| Compound | Symmetry | Functional | Calculated band gap [eV] |
|---|---|---|---|
| Sc2PdGa2 | P4/mbm | PBEsol | 0.0 |